Formula  Space group  Case  Theory  Remark  Total magnetic moment per atom [μ_B/atom]
VGeO₄  Pmmn, no. 59  -  SOGGA11  -  0.2
TiAl3N4  Pm-3m  on the lattice of Al3InN4  DFT-PBEsol  -  0.0
InPt₄Mn₃  I4/mmm, no. 139  -  DFT-r2SCAN  not the ground state  1.7
CuNiCo  P3m1, no. 156  under 4 GPa  optB88-vdW  -  0.7